Relaxed structures from a DFT study of the reaction Ge2H6(g) → Ge2H5* + H* (dissociative adsorption) at the two atoms of the upper terrace's last dimer (bare Si and bare Si) on clean Si(001)-2×1 with rebonded SB steps

They can include metastable forms and reference structures, such as a clean host or a free molecule. Learned potentials proposed many of the starting structures, and made any amorphous part.

A slab (Ge2H70Si204), relaxed in r2SCAN+rVV10 with the first 128 atoms held:
276
Lattice="15.3748 0 0 0 30.7495 0 0 0 27.5" pbc="T T F"
H 1.922 0.789 6
H 5.766 0.789 6
H 9.609 0.789 6
H 13.453 0.789 6
H 1.922 3.055 6
H 5.766 3.055 6
H 9.609 3.055 6
H 13.453 3.055 6
H 1.922 4.633 6
H 5.766 4.633 6
H 9.609 4.633 6
H 13.453 4.633 6
H 1.922 6.899 6
H 5.766 6.899 6
H 9.609 6.899 6
H 13.453 6.899 6
H 1.922 8.476 6
H 5.766 8.476 6
H 9.609 8.476 6
H 13.453 8.476 6
H 1.922 10.742 6
H 5.766 10.742 6
H 9.609 10.742 6
H 13.453 10.742 6
H 1.922 12.32 6
H 5.766 12.32 6
H 9.609 12.32 6
H 13.453 12.32 6
H 1.922 14.586 6
H 5.766 14.586 6
H 9.609 14.586 6
H 13.453 14.586 6
H 1.922 16.164 6
H 5.766 16.164 6
H 9.609 16.164 6
H 13.453 16.164 6
H 1.922 18.43 6
H 5.766 18.43 6
H 9.609 18.43 6
H 13.453 18.43 6
H 1.922 20.007 6
H 5.766 20.007 6
H 9.609 20.007 6
H 13.453 20.007 6
H 1.922 22.273 6
H 5.766 22.273 6
H 9.609 22.273 6
H 13.453 22.273 6
H 1.922 23.851 6
H 5.766 23.851 6
H 9.609 23.851 6
H 13.453 23.851 6
H 1.922 26.117 6
H 5.766 26.117 6
H 9.609 26.117 6
H 13.453 26.117 6
H 1.922 27.695 6
H 5.766 27.695 6
H 9.609 27.695 6
H 13.453 27.695 6
H 1.922 29.961 6
H 5.766 29.961 6
H 9.609 29.961 6
H 13.453 29.961 6
Si 1.922 1.922 6.968
Si 5.766 1.922 6.968
Si 9.609 1.922 6.968
Si 13.453 1.922 6.968
Si 1.922 5.766 6.968
Si 5.766 5.766 6.968
Si 9.609 5.766 6.968
Si 13.453 5.766 6.968
Si 1.922 9.609 6.968
Si 5.766 9.609 6.968
Si 9.609 9.609 6.968
Si 13.453 9.609 6.968
Si 1.922 13.453 6.968
Si 5.766 13.453 6.968
Si 9.609 13.453 6.968
Si 13.453 13.453 6.968
Si 1.922 17.297 6.968
Si 5.766 17.297 6.968
Si 9.609 17.297 6.968
Si 13.453 17.297 6.968
Si 1.922 21.14 6.968
Si 5.766 21.14 6.968
Si 9.609 21.14 6.968
Si 13.453 21.14 6.968
Si 1.922 24.984 6.968
Si 5.766 24.984 6.968
Si 9.609 24.984 6.968
Si 13.453 24.984 6.968
Si 1.922 28.828 6.968
Si 5.766 28.828 6.968
Si 9.609 28.828 6.968
Si 13.453 28.828 6.968
Si 0 1.922 8.327
Si 3.844 1.922 8.327
Si 7.687 1.922 8.327
Si 11.531 1.922 8.327
Si 0 5.766 8.327
Si 3.844 5.766 8.327
Si 7.687 5.766 8.327
Si 11.531 5.766 8.327
Si 0 9.609 8.327
Si 3.844 9.609 8.327
Si 7.687 9.609 8.327
Si 11.531 9.609 8.327
Si 0 13.453 8.327
Si 3.844 13.453 8.327
Si 7.687 13.453 8.327
Si 11.531 13.453 8.327
Si 0 17.297 8.327
Si 3.844 17.297 8.327
Si 7.687 17.297 8.327
Si 11.531 17.297 8.327
Si 0 21.14 8.327
Si 3.844 21.14 8.327
Si 7.687 21.14 8.327
Si 11.531 21.14 8.327
Si 0 24.984 8.327
Si 3.844 24.984 8.327
Si 7.687 24.984 8.327
Si 11.531 24.984 8.327
Si 0 28.828 8.327
Si 3.844 28.828 8.327
Si 7.687 28.828 8.327
Si 11.531 28.828 8.327
Si 0 3.834 9.617
Si 7.686 3.833 9.615
Si 3.846 3.855 9.617
Si 11.534 3.852 9.612
Si 0.008 11.529 9.625
Si 3.882 11.518 9.612
Si 7.694 11.53 9.613
Si 11.576 11.516 9.616
Si 0.012 26.907 9.618
Si 3.89 26.923 9.618
Si 7.7 26.907 9.618
Si 11.578 26.923 9.618
Si 3.853 15.375 9.674
Si 7.653 15.373 9.671
Si 11.54 15.375 9.674
Si 15.34 15.373 9.672
Si 3.873 19.218 9.716
Si 7.655 19.218 9.711
Si 11.56 19.218 9.717
Si 15.341 19.218 9.71
Si 3.853 23.06 9.674
Si 7.653 23.063 9.672
Si 11.54 23.06 9.674
Si 15.341 23.063 9.672
Si 3.842 7.71 9.784
Si 7.685 7.705 9.795
Si 11.528 7.71 9.782
Si 15.372 7.707 9.8
Si -0.001 30.724 9.782
Si 3.841 30.737 9.793
Si 7.685 30.723 9.782
Si 11.528 30.736 9.792
Si 1.924 3.846 10.94
Si 5.768 3.847 10.945
Si 9.612 3.834 10.93
Si 13.451 3.844 10.941
Si 1.953 11.49 10.893
Si 9.639 11.476 10.87
Si 5.787 11.565 10.949
Si 1.954 26.945 10.886
Si 9.642 26.943 10.886
Si 13.482 11.562 10.978
Si 9.593 15.35 10.964
Si 1.906 15.354 10.963
Si 1.915 19.217 11.01
Si 9.602 19.214 11.013
Si 1.906 23.079 10.965
Si 9.594 23.078 10.964
Si 5.802 26.867 10.97
Si 13.49 26.866 10.97
Si 5.749 15.404 11.08
Si 13.435 15.405 11.08
Si 5.748 23.026 11.08
Si 13.435 23.026 11.08
Si 1.925 7.742 11.233
Si 9.611 7.743 11.227
Si 5.759 7.761 11.23
Si 13.441 7.757 11.234
Si 5.767 19.216 11.185
Si 13.454 19.216 11.185
Si 1.913 30.702 11.228
Si 5.769 30.688 11.228
Si 9.598 30.696 11.226
Si 13.457 30.682 11.223
Si 1.925 13.388 12.21
Si 9.612 13.369 12.188
Si 1.927 25.05 12.203
Si 9.613 25.048 12.203
Si 5.738 13.438 12.349
Si 1.899 17.265 12.311
Si 9.586 17.259 12.315
Si 1.901 21.168 12.314
Si 9.588 21.167 12.312
Si 9.72 5.671 12.434
Si 13.415 13.447 12.361
Si 5.733 24.985 12.357
Si 13.42 24.984 12.358
Si 1.819 2.011 12.455
Si 5.872 2.003 12.459
Si 9.5 2.003 12.451
Si 13.558 1.995 12.451
Si 2.031 5.682 12.458
Si 5.662 5.695 12.459
Si 13.345 5.688 12.456
Si 5.654 9.84 12.528
Si 9.703 9.812 12.52
Si 2 28.644 12.538
Si 9.687 28.641 12.538
Si 2.017 9.796 12.553
Si 13.328 9.814 12.576
Si 5.774 17.251 12.559
Si 13.459 17.25 12.558
Si 5.774 21.179 12.559
Si 13.46 21.18 12.558
Si 5.662 28.626 12.553
Si 13.349 28.624 12.553
Si 3.847 2.902 13.196
Si 11.531 2.883 13.184
Si -0.001 4.791 13.186
Si 7.691 4.793 13.188
Si 7.681 27.731 13.348
Si 15.369 27.732 13.348
Si 15.368 10.693 13.351
Si 7.684 10.661 13.454
Si 3.808 12.919 13.615
Si 11.48 12.918 13.611
Si 0.031 13.15 13.572
Si 7.732 13.164 13.566
Si 0.037 25.277 13.571
Si 7.723 25.277 13.571
Si 3.801 25.505 13.614
Si 11.488 25.503 13.614
Si 0.103 17.095 13.834
Si 3.742 17.119 13.795
Si 7.79 17.098 13.841
Si 11.428 17.114 13.8
Si 0.104 21.333 13.836
Si 3.743 21.309 13.799
Si 7.793 21.33 13.836
Si 11.429 21.309 13.799
Si 7.689 2.561 13.905
Si 15.372 2.562 13.896
Si 3.848 5.134 13.907
Si 11.525 5.115 13.892
Si 3.832 10.432 14.009
Si 11.479 10.435 14.028
Si 3.814 27.996 13.986
Si 11.501 27.995 13.987
Si 2.877 14.932 14.398
Si 10.549 14.933 14.408
Si 2.876 23.491 14.406
Si 10.557 23.49 14.404
Si 2.906 19.213 14.541
Si 10.592 19.211 14.538
H 9.821 7.686 14.568
Si 0.684 19.214 14.803
Si 8.371 19.215 14.816
Si 0.653 15.014 15.02
Si 8.33 15.018 15.029
Si 0.652 23.414 15.021
Si 8.335 23.413 15.022
H 7.762 10.194 15.126
H 6.013 8.507 15.595
H 8.591 5.985 15.923
Ge 9.187 7.39 15.914
Ge 7.365 8.957 16.131
H 10.168 7.594 17.054
H 7.198 9.723 17.438

A slab (Ge2H70Si204), relaxed in r2SCAN+rVV10 with the first 128 atoms held:
276
Lattice="15.3748 0 0 0 30.7495 0 0 0 27.5" pbc="T T F"
H 1.922 0.789 6
H 5.766 0.789 6
H 9.609 0.789 6
H 13.453 0.789 6
H 1.922 3.055 6
H 5.766 3.055 6
H 9.609 3.055 6
H 13.453 3.055 6
H 1.922 4.633 6
H 5.766 4.633 6
H 9.609 4.633 6
H 13.453 4.633 6
H 1.922 6.899 6
H 5.766 6.899 6
H 9.609 6.899 6
H 13.453 6.899 6
H 1.922 8.476 6
H 5.766 8.476 6
H 9.609 8.476 6
H 13.453 8.476 6
H 1.922 10.742 6
H 5.766 10.742 6
H 9.609 10.742 6
H 13.453 10.742 6
H 1.922 12.32 6
H 5.766 12.32 6
H 9.609 12.32 6
H 13.453 12.32 6
H 1.922 14.586 6
H 5.766 14.586 6
H 9.609 14.586 6
H 13.453 14.586 6
H 1.922 16.164 6
H 5.766 16.164 6
H 9.609 16.164 6
H 13.453 16.164 6
H 1.922 18.43 6
H 5.766 18.43 6
H 9.609 18.43 6
H 13.453 18.43 6
H 1.922 20.007 6
H 5.766 20.007 6
H 9.609 20.007 6
H 13.453 20.007 6
H 1.922 22.273 6
H 5.766 22.273 6
H 9.609 22.273 6
H 13.453 22.273 6
H 1.922 23.851 6
H 5.766 23.851 6
H 9.609 23.851 6
H 13.453 23.851 6
H 1.922 26.117 6
H 5.766 26.117 6
H 9.609 26.117 6
H 13.453 26.117 6
H 1.922 27.695 6
H 5.766 27.695 6
H 9.609 27.695 6
H 13.453 27.695 6
H 1.922 29.961 6
H 5.766 29.961 6
H 9.609 29.961 6
H 13.453 29.961 6
Si 1.922 1.922 6.968
Si 5.766 1.922 6.968
Si 9.609 1.922 6.968
Si 13.453 1.922 6.968
Si 1.922 5.766 6.968
Si 5.766 5.766 6.968
Si 9.609 5.766 6.968
Si 13.453 5.766 6.968
Si 1.922 9.609 6.968
Si 5.766 9.609 6.968
Si 9.609 9.609 6.968
Si 13.453 9.609 6.968
Si 1.922 13.453 6.968
Si 5.766 13.453 6.968
Si 9.609 13.453 6.968
Si 13.453 13.453 6.968
Si 1.922 17.297 6.968
Si 5.766 17.297 6.968
Si 9.609 17.297 6.968
Si 13.453 17.297 6.968
Si 1.922 21.14 6.968
Si 5.766 21.14 6.968
Si 9.609 21.14 6.968
Si 13.453 21.14 6.968
Si 1.922 24.984 6.968
Si 5.766 24.984 6.968
Si 9.609 24.984 6.968
Si 13.453 24.984 6.968
Si 1.922 28.828 6.968
Si 5.766 28.828 6.968
Si 9.609 28.828 6.968
Si 13.453 28.828 6.968
Si 0 1.922 8.327
Si 3.844 1.922 8.327
Si 7.687 1.922 8.327
Si 11.531 1.922 8.327
Si 0 5.766 8.327
Si 3.844 5.766 8.327
Si 7.687 5.766 8.327
Si 11.531 5.766 8.327
Si 0 9.609 8.327
Si 3.844 9.609 8.327
Si 7.687 9.609 8.327
Si 11.531 9.609 8.327
Si 0 13.453 8.327
Si 3.844 13.453 8.327
Si 7.687 13.453 8.327
Si 11.531 13.453 8.327
Si 0 17.297 8.327
Si 3.844 17.297 8.327
Si 7.687 17.297 8.327
Si 11.531 17.297 8.327
Si 0 21.14 8.327
Si 3.844 21.14 8.327
Si 7.687 21.14 8.327
Si 11.531 21.14 8.327
Si 0 24.984 8.327
Si 3.844 24.984 8.327
Si 7.687 24.984 8.327
Si 11.531 24.984 8.327
Si 0 28.828 8.327
Si 3.844 28.828 8.327
Si 7.687 28.828 8.327
Si 11.531 28.828 8.327
Si -0.001 3.834 9.617
Si 7.686 3.834 9.615
Si 3.843 3.854 9.615
Si 11.532 3.853 9.613
Si 0.012 11.529 9.625
Si 3.887 11.516 9.616
Si 7.695 11.53 9.612
Si 11.581 11.517 9.612
Si 0.012 26.907 9.618
Si 3.89 26.923 9.619
Si 7.7 26.907 9.618
Si 11.578 26.923 9.618
Si 3.853 15.375 9.674
Si 7.653 15.373 9.671
Si 11.542 15.376 9.673
Si 15.34 15.373 9.672
Si 3.873 19.218 9.716
Si 7.655 19.218 9.71
Si 11.56 19.218 9.717
Si 15.341 19.218 9.711
Si 3.852 23.06 9.674
Si 7.653 23.063 9.672
Si 11.54 23.06 9.674
Si 15.34 23.063 9.672
Si 3.841 7.711 9.784
Si 7.683 7.705 9.796
Si 11.526 7.71 9.783
Si 15.371 7.706 9.799
Si 3.84 30.737 9.793
Si 7.684 30.724 9.783
Si 11.527 30.736 9.792
Si 15.373 30.724 9.783
Si 1.922 3.845 10.939
Si 5.765 3.845 10.942
Si 9.611 3.839 10.933
Si 13.45 3.844 10.941
Si 1.956 11.489 10.895
Si 9.644 11.481 10.861
Si 1.954 26.945 10.886
Si 9.641 26.944 10.886
Si 5.794 11.562 10.959
Si 13.485 11.563 10.977
Si 1.906 15.353 10.965
Si 9.595 15.354 10.961
Si 1.915 19.216 11.011
Si 9.603 19.215 11.012
Si 1.906 23.079 10.965
Si 9.594 23.078 10.964
Si 5.803 26.867 10.971
Si 13.49 26.866 10.97
Si 5.749 15.404 11.078
Si 13.436 15.405 11.081
Si 5.748 23.026 11.08
Si 13.435 23.025 11.08
Si 1.923 7.741 11.232
Si 9.609 7.742 11.227
Si 5.757 7.759 11.233
Si 13.439 7.756 11.233
Si 5.768 19.216 11.185
Si 13.454 19.215 11.186
Si 1.911 30.701 11.228
Si 5.768 30.687 11.227
Si 9.597 30.697 11.226
Si 13.456 30.684 11.224
Si 1.928 13.386 12.212
Si 9.61 13.373 12.181
Si 1.927 25.049 12.203
Si 9.612 25.049 12.203
Si 1.901 17.264 12.312
Si 9.586 17.262 12.315
Si 1.901 21.168 12.313
Si 9.587 21.168 12.313
Si 9.717 5.675 12.444
Si 5.74 13.442 12.35
Si 13.416 13.447 12.362
Si 5.733 24.985 12.358
Si 13.42 24.984 12.358
Si 1.815 2.01 12.456
Si 5.867 2.002 12.456
Si 9.5 2.005 12.452
Si 13.556 1.997 12.452
Si 2.029 5.681 12.457
Si 5.657 5.691 12.456
Si 13.342 5.688 12.457
Si 5.65 9.832 12.543
Si 9.696 9.819 12.506
Si 1.999 28.644 12.538
Si 9.686 28.642 12.538
Si 2.015 9.794 12.554
Si 13.328 9.813 12.574
Si 5.775 17.25 12.557
Si 13.459 17.25 12.561
Si 5.775 21.18 12.558
Si 13.46 21.179 12.559
Si 5.661 28.626 12.553
Si 13.348 28.624 12.553
Si 3.843 2.902 13.194
Si 11.53 2.888 13.188
Si 7.685 4.789 13.183
Si 15.371 4.791 13.187
Si 7.68 27.731 13.348
Si 15.368 27.732 13.347
Si 15.367 10.693 13.353
Si 7.687 10.671 13.451
Si 3.812 12.918 13.617
Si 11.478 12.919 13.606
Si 0.033 13.15 13.573
Si 7.735 13.16 13.561
Si 0.036 25.277 13.57
Si 7.723 25.277 13.572
Si 3.801 25.504 13.614
Si 11.487 25.504 13.614
Si 0.105 17.094 13.835
Si 3.744 17.116 13.794
Si 7.79 17.094 13.841
Si 11.427 17.114 13.801
Si 0.105 21.332 13.836
Si 3.744 21.308 13.798
Si 7.792 21.332 13.836
Si 11.429 21.309 13.799
Si 7.685 2.562 13.899
Si 15.37 2.562 13.898
Si 3.845 5.131 13.907
Si 11.526 5.119 13.9
Si 3.827 10.43 14.016
Si 11.473 10.438 14.011
Si 3.813 27.996 13.986
Si 11.5 27.995 13.986
Si 2.88 14.93 14.4
Si 10.545 14.932 14.406
Si 2.875 23.49 14.405
Si 10.557 23.491 14.404
Si 2.913 19.211 14.543
Si 10.592 19.212 14.539
H 9.559 7.582 14.566
Si 0.691 19.213 14.8
Si 8.37 19.215 14.808
Si 0.654 15.013 15.022
Si 8.327 15.013 15.032
Si 0.652 23.414 15.02
Si 8.335 23.414 15.025
H 7.67 10.105 15.074
Ge 9.587 7.728 16.079
Ge 8.358 9.753 16.52
H 10.999 7.883 16.607
H 8.856 6.554 16.722
H 9.126 11.026 16.84
H 7.086 9.664 17.356

A slab (Ge2H70Si204), relaxed in r2SCAN+rVV10 with the first 128 atoms held:
276
Lattice="15.3748 0 0 0 30.7495 0 0 0 27.5" pbc="T T F"
H 1.922 0.789 6
H 5.766 0.789 6
H 9.609 0.789 6
H 13.453 0.789 6
H 1.922 3.055 6
H 5.766 3.055 6
H 9.609 3.055 6
H 13.453 3.055 6
H 1.922 4.633 6
H 5.766 4.633 6
H 9.609 4.633 6
H 13.453 4.633 6
H 1.922 6.899 6
H 5.766 6.899 6
H 9.609 6.899 6
H 13.453 6.899 6
H 1.922 8.476 6
H 5.766 8.476 6
H 9.609 8.476 6
H 13.453 8.476 6
H 1.922 10.742 6
H 5.766 10.742 6
H 9.609 10.742 6
H 13.453 10.742 6
H 1.922 12.32 6
H 5.766 12.32 6
H 9.609 12.32 6
H 13.453 12.32 6
H 1.922 14.586 6
H 5.766 14.586 6
H 9.609 14.586 6
H 13.453 14.586 6
H 1.922 16.164 6
H 5.766 16.164 6
H 9.609 16.164 6
H 13.453 16.164 6
H 1.922 18.43 6
H 5.766 18.43 6
H 9.609 18.43 6
H 13.453 18.43 6
H 1.922 20.007 6
H 5.766 20.007 6
H 9.609 20.007 6
H 13.453 20.007 6
H 1.922 22.273 6
H 5.766 22.273 6
H 9.609 22.273 6
H 13.453 22.273 6
H 1.922 23.851 6
H 5.766 23.851 6
H 9.609 23.851 6
H 13.453 23.851 6
H 1.922 26.117 6
H 5.766 26.117 6
H 9.609 26.117 6
H 13.453 26.117 6
H 1.922 27.695 6
H 5.766 27.695 6
H 9.609 27.695 6
H 13.453 27.695 6
H 1.922 29.961 6
H 5.766 29.961 6
H 9.609 29.961 6
H 13.453 29.961 6
Si 1.922 1.922 6.968
Si 5.766 1.922 6.968
Si 9.609 1.922 6.968
Si 13.453 1.922 6.968
Si 1.922 5.766 6.968
Si 5.766 5.766 6.968
Si 9.609 5.766 6.968
Si 13.453 5.766 6.968
Si 1.922 9.609 6.968
Si 5.766 9.609 6.968
Si 9.609 9.609 6.968
Si 13.453 9.609 6.968
Si 1.922 13.453 6.968
Si 5.766 13.453 6.968
Si 9.609 13.453 6.968
Si 13.453 13.453 6.968
Si 1.922 17.297 6.968
Si 5.766 17.297 6.968
Si 9.609 17.297 6.968
Si 13.453 17.297 6.968
Si 1.922 21.14 6.968
Si 5.766 21.14 6.968
Si 9.609 21.14 6.968
Si 13.453 21.14 6.968
Si 1.922 24.984 6.968
Si 5.766 24.984 6.968
Si 9.609 24.984 6.968
Si 13.453 24.984 6.968
Si 1.922 28.828 6.968
Si 5.766 28.828 6.968
Si 9.609 28.828 6.968
Si 13.453 28.828 6.968
Si 0 1.922 8.327
Si 3.844 1.922 8.327
Si 7.687 1.922 8.327
Si 11.531 1.922 8.327
Si 0 5.766 8.327
Si 3.844 5.766 8.327
Si 7.687 5.766 8.327
Si 11.531 5.766 8.327
Si 0 9.609 8.327
Si 3.844 9.609 8.327
Si 7.687 9.609 8.327
Si 11.531 9.609 8.327
Si 0 13.453 8.327
Si 3.844 13.453 8.327
Si 7.687 13.453 8.327
Si 11.531 13.453 8.327
Si 0 17.297 8.327
Si 3.844 17.297 8.327
Si 7.687 17.297 8.327
Si 11.531 17.297 8.327
Si 0 21.14 8.327
Si 3.844 21.14 8.327
Si 7.687 21.14 8.327
Si 11.531 21.14 8.327
Si 0 24.984 8.327
Si 3.844 24.984 8.327
Si 7.687 24.984 8.327
Si 11.531 24.984 8.327
Si 0 28.828 8.327
Si 3.844 28.828 8.327
Si 7.687 28.828 8.327
Si 11.531 28.828 8.327
Si 7.686 3.834 9.616
Si 15.373 3.834 9.617
Si 3.842 3.854 9.615
Si 11.528 3.854 9.615
Si 0.013 11.529 9.625
Si 3.887 11.516 9.616
Si 7.695 11.53 9.611
Si 11.583 11.518 9.611
Si 0.012 26.907 9.618
Si 3.89 26.923 9.619
Si 7.7 26.908 9.617
Si 11.577 26.922 9.618
Si 3.854 15.374 9.674
Si 7.653 15.373 9.67
Si 11.542 15.375 9.674
Si 15.341 15.373 9.673
Si 3.873 19.218 9.716
Si 7.655 19.218 9.709
Si 11.56 19.218 9.717
Si 15.341 19.218 9.712
Si 3.853 23.06 9.673
Si 7.654 23.063 9.671
Si 11.541 23.06 9.675
Si 15.34 23.062 9.673
Si 3.84 7.71 9.782
Si 7.684 7.704 9.794
Si 11.527 7.71 9.782
Si 15.372 7.706 9.798
Si 3.84 30.737 9.793
Si 7.685 30.724 9.784
Si 11.527 30.736 9.793
Si 15.372 30.724 9.784
Si 1.922 3.845 10.939
Si 5.764 3.844 10.939
Si 9.608 3.845 10.94
Si 13.449 3.845 10.94
Si 1.957 11.489 10.896
Si 9.647 11.482 10.857
Si 1.953 26.945 10.886
Si 9.641 26.945 10.885
Si 5.794 11.559 10.956
Si 13.487 11.564 10.977
Si 1.907 15.353 10.965
Si 9.594 15.351 10.962
Si 1.916 19.216 11.012
Si 9.602 19.214 11.011
Si 1.907 23.079 10.965
Si 9.594 23.078 10.965
Si 5.803 26.867 10.97
Si 13.489 26.864 10.971
Si 5.75 15.4 11.079
Si 13.436 15.406 11.083
Si 5.749 23.026 11.078
Si 13.435 23.024 11.082
Si 1.924 7.741 11.231
Si 9.609 7.742 11.226
Si 5.756 7.755 11.228
Si 13.441 7.755 11.231
Si 5.768 19.214 11.183
Si 13.454 19.214 11.189
Si 1.911 30.701 11.229
Si 5.768 30.687 11.227
Si 9.598 30.702 11.229
Si 13.454 30.686 11.227
Si 1.93 13.386 12.213
Si 9.61 13.369 12.182
Si 1.928 25.049 12.203
Si 9.612 25.049 12.201
Si 1.903 17.263 12.313
Si 9.584 17.26 12.313
Si 1.903 21.168 12.314
Si 9.587 21.166 12.313
Si 5.743 13.435 12.352
Si 13.418 13.447 12.363
Si 5.734 24.985 12.355
Si 13.42 24.983 12.36
Si 1.815 2.01 12.457
Si 5.865 2.003 12.454
Si 9.499 2.011 12.458
Si 13.549 2.003 12.455
Si 2.03 5.681 12.457
Si 5.655 5.689 12.453
Si 9.714 5.684 12.456
Si 13.34 5.689 12.455
Si 5.648 9.826 12.535
Si 9.7 9.818 12.497
Si 2 28.643 12.538
Si 9.685 28.643 12.537
Si 2.018 9.793 12.555
Si 13.333 9.811 12.569
Si 5.778 17.247 12.553
Si 13.459 17.25 12.564
Si 5.776 21.179 12.554
Si 13.46 21.178 12.563
Si 5.66 28.626 12.553
Si 13.348 28.623 12.552
Si 3.842 2.903 13.193
Si 11.526 2.904 13.196
Si 7.683 4.789 13.182
Si 15.37 4.797 13.186
Si 7.68 27.731 13.348
Si 15.369 27.732 13.347
Si 7.686 10.655 13.439
Si 15.37 10.692 13.353
Si 3.814 12.914 13.617
Si 11.479 12.918 13.607
Si 0.035 13.149 13.574
Si 7.737 13.155 13.568
Si 0.038 25.276 13.571
Si 7.723 25.275 13.571
Si 3.803 25.505 13.613
Si 11.485 25.5 13.615
Si 0.108 17.096 13.838
Si 3.75 17.113 13.794
Si 7.79 17.09 13.838
Si 11.422 17.111 13.801
Si 0.108 21.329 13.838
Si 3.748 21.308 13.795
Si 7.79 21.333 13.834
Si 11.426 21.306 13.803
Si 7.68 2.563 13.901
Si 15.368 2.569 13.891
Si 3.844 5.133 13.907
Si 11.528 5.136 13.909
Si 3.831 10.425 14.018
Si 11.476 10.431 14.002
Si 3.814 27.997 13.989
Si 11.499 27.991 13.983
Si 2.887 14.928 14.399
Si 10.532 14.927 14.403
Si 2.882 23.489 14.406
Si 10.548 23.488 14.403
Si 2.924 19.21 14.541
Si 10.58 19.209 14.536
Si 0.702 19.212 14.805
Si 8.359 19.213 14.81
Si 0.662 15.014 15.021
Si 8.315 15.012 15.047
Si 0.659 23.412 15.017
Si 8.327 23.413 15.029
H 7.666 10.145 15.081
H 9.056 8.116 15.465
Ge 8.397 9.247 16.239
H 9.897 12.076 16.537
H 7.146 8.752 16.96
Ge 9.788 10.832 17.402
H 11.143 10.194 17.644
H 9.089 11.166 18.716
